DFT results

r2SCAN+rVV10 run on C7H6FNO4 [C2/c] finished: 2p-projected electron count per N site in the occupied bands = 3.6, VBM-referenced center of mass of the occupied N 2p partial DOS = -6.17 eV, 2p-projected electron count per F site in the occupied bands = 5.7, VBM-referenced center of mass of the occupied F 2p partial DOS = -2.11 eV
r2SCAN meta-GGA run on Y6FeSn2 [P-62m] finished: 4d-projected electron count per Y site in the occupied bands = 2.0, occupied Y 4d band center relative to the Fermi level = -1.36 eV, 3d-projected electron count per Fe site in the occupied bands = 6.6, occupied Fe 3d band center relative to the Fermi level = -2.71 eV, 5s-projected electron count per Sn site in the occupied bands = 1.4, occupied Sn 5s band center relative to the Fermi level = -7.33 eV
r2SCAN meta-GGA run on BaPt2S4 [P2_1/m] finished: 5p-projected electron count per Ba site in the occupied bands = 6.0, VBM-referenced center of mass of the occupied Ba 5p partial DOS = -12.77 eV, 5d-projected electron count per Pt site in the occupied bands = 8.7, VBM-referenced center of mass of the occupied Pt 5d partial DOS = -2.69 eV, 3p-projected electron count per S site in the occupied bands = 4.6, VBM-referenced center of mass of the occupied S 3p partial DOS = -3.53 eV
r2SCAN meta-GGA run on MgAgAl [Pnma] finished: 4d-projected electron count per Ag site in the occupied bands = 9.8, occupied Ag 4d band center relative to the Fermi level = -5.89 eV, 3p-projected electron count per Al site in the occupied bands = 3.0, occupied Al 3p band center relative to the Fermi level = -3.15 eV
r2SCAN+U run on CsRb2NpF8 [I-4m2] finished: 5f-projected electron count per Np site in the occupied bands = 3.3, VBM-referenced center of mass of the occupied Np 5f partial DOS = -1.33 eV, 2p-projected electron count per F site in the occupied bands = 5.5, VBM-referenced center of mass of the occupied F 2p partial DOS = -2.22 eV
r2SCAN meta-GGA run on Y2Au3Al5 [Cmc2_1] finished: 4d-projected electron count per Y site in the occupied bands = 2.3, occupied Y 4d band center relative to the Fermi level = -2.59 eV, 5d-projected electron count per Au site in the occupied bands = 9.5, occupied Au 5d band center relative to the Fermi level = -5.86 eV, 3p-projected electron count per Al site in the occupied bands = 2.3, occupied Al 3p band center relative to the Fermi level = -3.38 eV
r2SCAN meta-GGA run on CuTi2Se4 [C2/m] finished: 3d-projected electron count per Cu site in the occupied bands = 9.7, occupied Cu 3d band center relative to the Fermi level = -2.67 eV, 3d-projected electron count per Ti site in the occupied bands = 2.8, occupied Ti 3d band center relative to the Fermi level = -2.93 eV, 4p-projected electron count per Se site in the occupied bands = 4.6, occupied Se 4p band center relative to the Fermi level = -3.80 eV
r2SCAN+rVV10 run on C12H8Hg2I4N6 [P-1] finished: 5d-projected electron count per Hg site in the occupied bands = 10, VBM-referenced center of mass of the occupied Hg 5d partial DOS = -5.96 eV, 2p-projected electron count per C site in the occupied bands = 2.7, VBM-referenced center of mass of the occupied C 2p partial DOS = -5.72 eV, 2p-projected electron count per N site in the occupied bands = 3.3, VBM-referenced center of mass of the occupied N 2p partial DOS = -5.04 eV
r2SCAN meta-GGA run on V2WFe [P4/mmm] finished: 3d-projected electron count per V site in the occupied bands = 3.9, occupied V 3d band center relative to the Fermi level = -2.01 eV, 5d-projected electron count per W site in the occupied bands = 5.1, occupied W 5d band center relative to the Fermi level = -2.50 eV, 3d-projected electron count per Fe site in the occupied bands = 6.7, occupied Fe 3d band center relative to the Fermi level = -2.73 eV
r2SCAN+rVV10 run on C10H10Cl6OZr [P-1] finished: 2p-projected electron count per O site in the occupied bands = 4.6, VBM-referenced center of mass of the occupied O 2p partial DOS = -4.32 eV, 3p-projected electron count per Cl site in the occupied bands = 5.3, VBM-referenced center of mass of the occupied Cl 3p partial DOS = -1.75 eV
r2SCAN meta-GGA run on BaPtGe3 [I4mm] finished: 5p-projected electron count per Ba site in the occupied bands = 5.9, occupied Ba 5p band center relative to the Fermi level = -13.42 eV, 5d-projected electron count per Pt site in the occupied bands = 9.0, occupied Pt 5d band center relative to the Fermi level = -3.79 eV, 4s-projected electron count per Ge site in the occupied bands = 1.6, occupied Ge 4s band center relative to the Fermi level = -8.32 eV
r2SCAN meta-GGA run on AuZn2 [I4/mmm] finished: 5d-projected electron count per Au site in the occupied bands = 9.8, occupied Au 5d band center relative to the Fermi level = -5.25 eV, 3d-projected electron count per Zn site in the occupied bands = 10, occupied Zn 3d band center relative to the Fermi level = -7.82 eV
r2SCAN meta-GGA run on SrMnAsF [P4/nmm] finished: 3d-projected electron count per Mn site in the occupied bands = 5.5, VBM-referenced center of mass of the occupied Mn 3d partial DOS = -2.95 eV, 4s-projected electron count per As site in the occupied bands = 1.7, VBM-referenced center of mass of the occupied As 4s partial DOS = -10.72 eV, 4p-projected electron count per As site in the occupied bands = 4.6, VBM-referenced center of mass of the occupied As 4p partial DOS = -2.51 eV
r2SCAN meta-GGA run on Ag3In2SbSe6 [P-3m1] finished: 4d-projected electron count per Ag site in the occupied bands = 9.8, occupied Ag 4d band center relative to the Fermi level = -3.68 eV, 5s-projected electron count per In site in the occupied bands = 1.1, occupied In 5s band center relative to the Fermi level = -5.71 eV, 5p-projected electron count per In site in the occupied bands = 1.5, 5s-projected electron count per Sb site in the occupied bands = 1.9
r2SCAN meta-GGA run on Sr4RhAu [P4/mmm] finished: 4d-projected electron count per Rh site in the occupied bands = 9.1, occupied Rh 4d band center relative to the Fermi level = -1.49 eV, 5d-projected electron count per Au site in the occupied bands = 9.9, occupied Au 5d band center relative to the Fermi level = -4.85 eV
r2SCAN+rVV10 run on KSnS4 [P2_1/c] finished: 3p-projected electron count per K site in the occupied bands = 6.0, VBM-referenced center of mass of the occupied K 3p partial DOS = -13.41 eV, 5s-projected electron count per Sn site in the occupied bands = 1.2, VBM-referenced center of mass of the occupied Sn 5s partial DOS = -8.11 eV, 5p-projected electron count per Sn site in the occupied bands = 2.0, 3p-projected electron count per S site in the occupied bands = 4.5